Simulation summary

Formula, Symmetry, System, Theory, Remark, ZPL energy for hole capture by the -1 charge state [eV], Reorganization energy for hole capture by the q = -1 defect [eV], Vertical emission energy for radiative hole capture by the -1 state [eV], Emission bandwidth at 300 K for hole capture by a center of charge -1 [eV]
GaLaTe2, #11, H in an interstitial position (H_i), r2SCAN+rVV10 with HSE06 band edges, further charges may be stable, 0.97, 0.39, 0.58, 0.40